First-principles data

Compound	Symmetry	Case	Functional	Work function [eV]
Hf2CSi	Pmn21	(100) surface, 6.4 Å film	r2SCAN+rVV10+SOC	4.19